r2SCAN meta-GGA gives ScZr (space group Pmmn) a reflectance at 450 nm of 58 %, a reflectance at 550 nm of 56 %, a reflectance at 633 nm of 56 % and a reflectance at 650 nm of 56 %.

r2SCAN meta-GGA gives orthorhombic LaNi₂Al₅ (space group Immm) a reflectance at 450 nm of 55 %, a reflectance at 550 nm of 57 %, a reflectance at 633 nm of 53 % and a reflectance at 650 nm of 52 %.

r2SCAN meta-GGA predicts that tetragonal SrMg₄Ga₄ (space group P4₂/nmc) has a reflectance at 450 nm of 67 %, a reflectance at 550 nm of 68 %, a reflectance at 633 nm of 67 % and a reflectance at 650 nm of 66 %.

r2SCAN meta-GGA predicts that orthorhombic NbPd₆Cu₅ (space group Cmmm) has a reflectance at 450 nm of 64 %, a reflectance at 550 nm of 66 %, a reflectance at 633 nm of 64 % and a reflectance at 650 nm of 64 %.